DFT results

formula	case	functional	remark	log10 of the reaction probability at 250 °C
amorphous SiO2 surface with an OH density of 4.1 nm⁻²	reaction O-H* + Mn(iPr-amd)2 → O-Mn(iPr-amd)* + HiPr-amd (Mn(iPr-amd)2 = bis(N,N'-diisopropylacetamidinato)manganese), A = 1.45 nm², P = 10 Pa	transition-state theory on optB88-vdW//r²SCAN+rVV10	r2SCAN+rVV10 missed its lab check on sticking probabilities; an upper limit; no saddle was found; one patch of a glass that a learned potential made; the slab has a lower form	0.0